Simulation summary

* Cu₂STe (space group P4̄m2), +1.6% biaxial strain in the (100) plane: r2SCAN-L mean density of states in a window of roughly ±0.2 eV centred on E_F 0.689 states/eV per atom, average electron speed at the Fermi level 4.293 10⁵ m/s, E(ε) − E(0) 1.909 meV/atom, mean in-plane stress σ_∥ (positive = tensile) 1.283 GPa
* HfZrS₂Se₂ (space group C2/m), on the lattice of HfVS2Se2: rVV10 mean density of states in a window of roughly ±0.2 eV centred on E_F 0.079 states/eV per atom